Calculated properties

crystal & symmetry & case & method & net magnetic moment [μB/atom] \\
\hline
Ag3 Cr1 O3 & P4$_2$/mnm & - & DFT-r2SCAN & 0.40 \\
Co1 Cu1 & P6$_3$/mmc & - & DFT-PBE & 0.77 \\
Co2 H6 Sn1 Zr1 & Amm2 & -1.6% (001) biaxial strain & DFT-PBEsol & 0.05 \\
Mn3 O6 Ti1 & R3 & - & DFT-PBE & 0.30 \\